Calculated properties

At the GGA-PBEsol level, Se_Te (site 1 of 4) in Ga5CuTe8 (#5) (substitution level 1/24) shows a substitution energy of -0.3 eV.
According to r2SCAN+SOC, In_Si in FeSi (#221) (substitution level 1/16) has a substitution energy of 2.8 eV.
According to N12, Cl_Se (next to 1 Ca and 5 La) in La4CaSe5 (#87) (substitution level 1/15) (remark: doubtful: it includes the strain energy of another functional's geometry) has a substitution energy of 0.7 eV.
At the GGA-PBEsol level, Sn_Al (site 3 of 3) in Al5In2Sb7 (#119) (substitution level 1/10) shows a substitution energy of 0.9 eV.
At the r²SCAN level, Zr_W in orthorhombic WP2 (substitution level 1/12) shows a substitution energy of -1.2 eV.
At the GGA-PBEsol level, Fe substituting for Pd (site 2 of 2) in TiAl3-type Pd3In (I4/mmm) (1 in 24) (remark: doubtful) shows a substitution energy of 1.1 eV.
At the HSE level, Ir substituting for Al (11-fold site) in Pt2Al3 (P-3m1) (1 in 27) shows a substitution energy of 2.9 eV.
According to HSE, Nb_Zn in stannite-type ZnCu2SiTe4 (substitution level 1/4) has a substitution energy of 2.1 eV.
According to GGA-PBEsol, Ti_Ga in AlGa2ScN4 (#65) (substitution level 1/8) has a substitution energy of -2.6 eV.
According to r²SCAN, Mg_In (site 2 of 5) in GaIn5P3As3 (#6) (substitution level 1/10) has a substitution energy of 0.1 eV.
At the r²SCAN level, Y_La in ZnLa2Mg (#123) (substitution level 1/16) shows a substitution energy of 0.0 eV.
According to HSE, Cd substituting for Fe in cubic perovskite SrFeO3 (Pm-3m) (1 in 7) (remark: doubtful: it includes the strain energy of another functional's geometry) has a substitution energy of 3.9 eV.
At the HSE level, In substituting for Ge in β-MoGe2 (I4/mmm) (1 in 18) shows a substitution energy of 1.2 eV.
At the optB86b-vdW level, Ga_In in chalcopyrite InAgSe2 (substitution level 1/10) (remark: doubtful: it includes the strain energy of another functional's geometry) shows a substitution energy of -0.2 eV.
At the GGA-PBEsol level, V substituting for Hg (site 5 of 7) in Hg7Se2Te5 (P1) (1 in 14) shows a substitution energy of 0.5 eV.
According to r2SCAN+rVV10+SOC, Cl_P in GaSrP (#62) (substitution level 1/8) (remark: doubtful: it includes the strain energy of another functional's geometry) has a substitution energy of -0.7 eV.